Simulation summary

PBE run on intermetallic Sr4Bi3 (I-43d, no. 220), +2.4% [110]/[001] shear strain (remark: doubtful) finished: D(E) averaged from about 0.4 eV below to about 0.4 eV above E_F = 0.560 states/eV per atom
r2SCAN run on cadmium tin oxide CdSn3O4, two-dimensional crystal finished: hole effective mass (harmonic mean over directions) = 3.983 m0
BLYP run on InGaZnO4 (R3m), -1.2% uniaxial strain along [0001] finished: atomic volume = 12.6 Å3/atom
PBE run on intermetallic CoNiCu (P3m1, no. 156), -0.8% strain applied along the [11-20] axis finished: D(E) averaged from about 0.2 eV below to about 0.2 eV above E_F = 1.116 states/eV per atom, average v_F = 2.925 10⁵ m/s, spin polarization around the Fermi energy = -69.11 %, largest local spin magnetic moment μ_spin = 1.663 μ_B, strain-induced change in total energy = 0.540 meV atom⁻¹, uniaxial stress (+ tensile, − compressive) = -1.885 GPa